[r²SCAN] BaFe2F8 [#5], neutral fluorine vacancy (VF) (site 2 of 4), periodic cell with 33 atoms (remark: doubtful: the moment doesn't fit the electron count, so bands are partly filled on this k-mesh): total spin magnetic moment of the cell = 0.589 Bohr magnetons, maximum atom-resolved spin moment = 4.114 Bohr magnetons